r2SCAN+rVV10 run on Al3InP3Sb (R3m, #160), neutral missing indium atom, 32-atom cell (remark: doubtful) finished: net spin moment of the cell = 1.074 μB
mTASK run on Be2SeTe (P-4m2, #115), antimony-for-selenium substitution, 1 in 16 finished: net spin moment of the cell = 0.975 μB, largest spin moment on one atom = 0.263 μB
TASK run on B1 MgSe, tantalum-for-magnesium substitution, 1 in 27 finished: net spin moment of the cell = 3.004 μB, largest spin moment on one atom = 2.016 μB
r2SCAN+rVV10 run on ZrNCl, C substituting for N in a sheet, 1 in 8 (remark: doubtful: the moment doesn't fit the electron count, so bands are partly filled on this k-mesh) finished: net spin moment of the cell = 0.556 μB, largest spin moment on one atom = 0.211 μB
r2SCAN+rVV10 run on PbP2O6 (P2_1/c, #14), neutral hydrogen interstitial, 72-atom cell finished: net spin moment of the cell = 1 μB, largest spin moment on one atom = 0.217 μB
mBJ run on Zn2GeSiN4 (I-4, #82), bismuth-for-germanium substitution, 1 in 4 finished: net spin moment of the cell = 1 μB, largest spin moment on one atom = 0.193 μB
DD-r2SCANH run on CdMgSSe (P3m1, #156), neutral hydrogen interstitial, 48-atom cell (remark: doubtful) finished: net spin moment of the cell = 0.500 μB, largest spin moment on one atom = 0.080 μB
GGA-PBEsol run on Rb2LiVF6 (Fm-3m), Ni substituting for V, 1 in 4 (remark: doubtful: two programs disagree under PBEsol) finished: net spin moment of the cell = 3 μB, largest spin moment on one atom = 1.655 μB
r2SCAN+rVV10 run on NiPd3S4 (P4_2/m, #84), neutral missing nickel atom, 32-atom cell (remark: doubtful) finished: net spin moment of the cell = 0.370 μB, largest spin moment on one atom = 0.043 μB
r²SCAN run on CuCsSe4 (P2_12_12_1, #19), neutral missing copper atom, 48-atom cell (remark: doubtful) finished: net spin moment of the cell = 0.480 μB, largest spin moment on one atom = 0.043 μB
rVV10 run on MnCa2Br6 (P-31m, #162), neutral calcium interstitial, 27-atom cell finished: net spin moment of the cell = 13 μB, largest spin moment on one atom = 4.365 μB
optB86b-vdW run on TiSe2O6 (R3, #146), bismuth-for-titanium substitution, 1 in 4 (remark: doubtful) finished: net spin moment of the cell = 0.411 μB, largest spin moment on one atom = 0.051 μB